DFT results

the reaction Rh(CH2CHCH2)(CO)2* → Rh(CH2CHCH)(CO)2* + H* on Rh(111) precovered with 7.9 CO per nm², 1.01 nm² cell; harmonic transition-state theory on RPBE//rev-vdW-DF2 (remark: the barrier may be too high, as the path starts above the reactants' lowest state; the layer rearranges into a higher form than its reference, and a lower one may exist; may be too fast, as any rise to the separated fragments isn't counted; the reactant is unbound in this method, so this means little); decadic logarithm of the forward rate coefficient in s⁻¹ at 200 °C -0.6; decadic logarithm of the forward rate coefficient in s⁻¹ at 300 °C 1.8; decadic logarithm of the forward rate coefficient in s⁻¹ at 400 °C 3.6
the reaction CH3C(CH2)2NH2* → CH3C(CH)(CH2)NH2* + H* on Pt(111); harmonic transition-state theory on rev-vdW-DF2 (remark: this method missed its lab check on barriers); decadic logarithm of the forward rate coefficient in s⁻¹ at 200 °C 0.7; decadic logarithm of the forward rate coefficient in s⁻¹ at 300 °C 2.9; decadic logarithm of the forward rate coefficient in s⁻¹ at 400 °C 4.4; log10(k_rev/s⁻¹) at 300 °C, per site at unit coverages 7.3
step CoCl2* → CoCl* + Cl* on Cl-precovered CoAl(110) (Al/Co termination, 6.6 Cl nm⁻²), simulation cell of 0.91 nm² in the surface plane; harmonic transition-state theory on optB88-vdW//rev-vdW-DF2 (remark: the same calculation in rev-vdW-DF2 missed its lab check on clean surfaces' barriers; the saddle has no imaginary mode on a rigid slab); decadic logarithm of the forward rate coefficient in s⁻¹ at 200 °C 6.8; decadic logarithm of the forward rate coefficient in s⁻¹ at 300 °C 7.8; decadic logarithm of the forward rate coefficient in s⁻¹ at 400 °C 8.5; log10(k_rev/s⁻¹) at 300 °C, per site at unit coverages 9.7; log10(sr) at 300 °C, with sr the reactive sticking coefficient without blocking by the layer 0.0
reaction C2H6* → 2 CH3* on Al/Cu-terminated η2-CuAl(001) (axes b < c < a); harmonic transition-state theory on r2SCAN+rVV10//rev-vdW-DF2 (remark: the same calculation in rev-vdW-DF2 missed its lab check on barriers); decadic logarithm of the forward rate coefficient in s⁻¹ at 200 °C -10.5; decadic logarithm of the forward rate coefficient in s⁻¹ at 300 °C -6.3; decadic logarithm of the forward rate coefficient in s⁻¹ at 400 °C -3.4; log10(k_rev/s⁻¹) at 300 °C, per site at unit coverages -11.0; common logarithm of the reaction probability per molecule striking the surface from the gas at 300 °C -18.1
the reaction MoCp2* → Mo(Cp)* + (Cp)* on Mo/Si-terminated tetragonal MoSi2(110); harmonic transition-state theory on rev-vdW-DF2 (remark: this method missed its lab check on barriers); decadic logarithm of the forward rate coefficient in s⁻¹ at 200 °C 6.2; decadic logarithm of the forward rate coefficient in s⁻¹ at 300 °C 7.5; decadic logarithm of the forward rate coefficient in s⁻¹ at 400 °C 8.4; log10(k_rev/s⁻¹) at 300 °C, per site at unit coverages 8.2
reaction RuO(dmbd)* → Ru(dmbd)* + O* on Ru(10-11), dmbd: 2,3-dimethylbutadiene; harmonic transition-state theory on rev-vdW-DF2 (remark: this method missed its lab check on barriers); decadic logarithm of the forward rate coefficient in s⁻¹ at 200 °C 12.4; decadic logarithm of the forward rate coefficient in s⁻¹ at 300 °C 12.5; decadic logarithm of the forward rate coefficient in s⁻¹ at 400 °C 12.5; log10(k_rev/s⁻¹) at 300 °C, per site at unit coverages 10.5
splitting of SiH3CH3* into CH3* + SiH3* on the mixed cobalt/silicon-terminated CoSi2(110) surface; harmonic transition-state theory on RPBE//rev-vdW-DF2 (remark: it probably has a faster way to split; only an estimate, as no saddle converged; the reactant is unbound in this method, so this means little); decadic logarithm of the forward rate coefficient in s⁻¹ at 200 °C 1.4; decadic logarithm of the forward rate coefficient in s⁻¹ at 300 °C 3.0; decadic logarithm of the forward rate coefficient in s⁻¹ at 400 °C 4.1
reaction Co(tmeda)Cl* → CoCl* + tmeda* on Co/Si-terminated CoSi(100), tmeda: tetramethylethylenediamine; harmonic transition-state theory on r2SCAN+rVV10//rev-vdW-DF2 (remark: the same calculation in rev-vdW-DF2 missed its lab check on barriers; the energy of spin polarization is rev-vdW-DF2's; the slab's lower magnetic state isn't used); decadic logarithm of the forward rate coefficient in s⁻¹ at 200 °C 5.5; decadic logarithm of the forward rate coefficient in s⁻¹ at 300 °C 7.0; decadic logarithm of the forward rate coefficient in s⁻¹ at 400 °C 8.0; log10(k_rev/s⁻¹) at 300 °C, per site at unit coverages 8.0
the reaction Ir(MeCp)(chd)* → Ir(MeCp)* + chd* on Ir(211) precovered with 7.7 O per nm², 1.82 nm² cell, chd: 1,3-cyclohexadiene; harmonic transition-state theory on rev-vdW-DF2 (remark: this method missed its lab check on clean surfaces' barriers; an adsorbate's ring lies on the surface, and has nearly left its metal; an adsorbed state may be short-lived; the barrier may be far too high, as the path may not begin at the reactant's lowest pose; DFT didn't follow the whole path; may be too fast, as any rise to the separated fragments isn't counted); decadic logarithm of the forward rate coefficient in s⁻¹ at 200 °C 3.6; decadic logarithm of the forward rate coefficient in s⁻¹ at 300 °C 5.5; decadic logarithm of the forward rate coefficient in s⁻¹ at 400 °C 6.8
the reaction Cu(Me-amd)* → Cu* + Me-amd* on Al-terminated θ-CuAl2(001) precovered with 6.2 C2H5 per nm², 1.46 nm² cell, Me-amd: N,N'-dimethylacetamidinate; harmonic transition-state theory on r2SCAN+rVV10//rev-vdW-DF2 (remark: the same calculation in rev-vdW-DF2 missed its lab check on clean surfaces' barriers; the surface itself rearranges; the layer rearranges into a higher form than its reference, and a lower one may exist; the layer has a lower arrangement that the search missed; the barrier may be far too high, as the path may not begin at the reactant's lowest pose; the saddle has no imaginary mode on a rigid slab; may be too fast, as any rise to the separated fragments isn't counted); decadic logarithm of the forward rate coefficient in s⁻¹ at 200 °C 7.0; decadic logarithm of the forward rate coefficient in s⁻¹ at 300 °C 7.8; decadic logarithm of the forward rate coefficient in s⁻¹ at 400 °C 8.3
reaction MoCp(CO)2(NO)* → Mo(CO)2(NO)* + (Cp)* on Mo(110) precovered with 9.1 NH per nm², simulation cell of 1.75 nm² in the surface plane; harmonic transition-state theory on RPBE//rev-vdW-DF2 (remark: the layer has a lower arrangement that the search missed; the layer rearranges into a higher form than its reference, and a lower one may exist; a lower path may have been missed; DFT didn't follow the whole path; may be too fast, as any rise to the separated fragments isn't counted); decadic logarithm of the forward rate coefficient in s⁻¹ at 200 °C -28.5; decadic logarithm of the forward rate coefficient in s⁻¹ at 300 °C -20.8; decadic logarithm of the forward rate coefficient in s⁻¹ at 400 °C -15.4; log10(sr) at 300 °C, with sr the reactive sticking coefficient without blocking by the layer -23.0
the reaction AlH(CH3)2* → AlH(CH3)* + CH3* on Al-terminated RuAl(100) precovered with 13.0 F per nm², 1.07 nm² cell; harmonic transition-state theory on r2SCAN+rVV10//rev-vdW-DF2 (remark: the same calculation in rev-vdW-DF2 missed its lab check on clean surfaces' barriers; the surface itself rearranges; the barrier may be too high, as the path starts above the reactants' lowest state; the saddle has no imaginary mode on a rigid slab; the layer rearranges into a higher form than its reference, and a lower one may exist; the saddle is mainly another motion than the bond's breaking); decadic logarithm of the forward rate coefficient in s⁻¹ at 200 °C -1.0; decadic logarithm of the forward rate coefficient in s⁻¹ at 300 °C 1.0; decadic logarithm of the forward rate coefficient in s⁻¹ at 400 °C 2.5
the reaction Hf(MeCp)(NH)* → Hf(NH)* + (MeCp)* on Hf/N-terminated HfN(100); harmonic transition-state theory on RPBE//rev-vdW-DF2 (remark: close to its periodic image, so may depend on the cell's size); decadic logarithm of the forward rate coefficient in s⁻¹ at 200 °C -11.5; decadic logarithm of the forward rate coefficient in s⁻¹ at 300 °C -7.4; decadic logarithm of the forward rate coefficient in s⁻¹ at 400 °C -4.6; log10(k_rev/s⁻¹) at 300 °C, per site at unit coverages 3.3
splitting of chemisorbed CH3N(CH3)CH2CHNCH3 into adsorbed CH3N(CH3)CH2CHNCH2 and a hydrogen adatom on Al-terminated NiAl(100); harmonic transition-state theory on RPBE//rev-vdW-DF2; decadic logarithm of the forward rate coefficient in s⁻¹ at 200 °C 7.0; decadic logarithm of the forward rate coefficient in s⁻¹ at 300 °C 8.1; decadic logarithm of the forward rate coefficient in s⁻¹ at 400 °C 8.8; log10(k_rev/s⁻¹) at 300 °C, per site at unit coverages 6.6; common logarithm of the reaction probability per molecule striking the surface from the gas at 300 °C 0.0
TiI4* + SiI3* → TiI3* + SiI4* step on the (0001) surface of Ti5Si3 with mixed Si/Ti termination; harmonic transition-state theory on optB88-vdW//rev-vdW-DF2 (remark: the same calculation in rev-vdW-DF2 missed its lab check on barriers; the program warned about an electronic state; the barrier may be far too high, as the path may not begin at the reactant's lowest pose); log10 of the forward rate coefficient in s⁻¹ per surface site at 200 °C, for unit coverages of the reactants -20.0; log10 of the forward rate coefficient in s⁻¹ per surface site at 300 °C, for unit coverages of the reactants -14.3; log10 of the forward rate coefficient in s⁻¹ per surface site at 400 °C, for unit coverages of the reactants -10.2; log10(k_rev/s⁻¹) at 300 °C, per site at unit coverages -4.3
reaction Ti(CH3CH(CH3)O)4* → Ti(CH3CH(CH3)O)3(CH3C(CH3)O)* + H* on Si-terminated C54-TiSi2(111) precovered with 17.6 Ti per nm², simulation cell of 1.82 nm² in the surface plane; harmonic transition-state theory on optB88-vdW//rev-vdW-DF2 (remark: the same calculation in rev-vdW-DF2 missed its lab check on clean surfaces' barriers; an adsorbed state may be short-lived; the surface itself rearranges; only an estimate, as no saddle converged; may be too fast, as any rise to the separated fragments isn't counted); decadic logarithm of the forward rate coefficient in s⁻¹ at 200 °C 8.9; decadic logarithm of the forward rate coefficient in s⁻¹ at 300 °C 9.5; decadic logarithm of the forward rate coefficient in s⁻¹ at 400 °C 9.9